At the transition-state theory on r2SCAN+rVV10 (no better than guessing on published processes) level, the initial uptake of AlCl3 with no inhibitor on W(110) (clean) vs. a-SiO<sub>2</sub> (4.1 OH nm⁻²) (precursor at 10 Pa) (remark: this method missed its lab check on sticking probabilities; first steps on ideal surfaces, not a film's selectivity; one patch of a glass that a learned potential made; the reference surface relaxed to a lower form; the slab has a lower form; this approach missed its lab check on selectivity; uptake on SiO2 may be too high; uptake on W(110) may be too high) shows a decadic logarithm of the uptake rate ratio r(W(110))/r(SiO<sub>2</sub>) at 150 °C of 0.0, a decadic logarithm of the uptake rate ratio r(W(110))/r(SiO<sub>2</sub>) at 250 °C of 0.0 and a decadic logarithm of the uptake rate ratio r(W(110))/r(SiO<sub>2</sub>) at 350 °C of 0.0.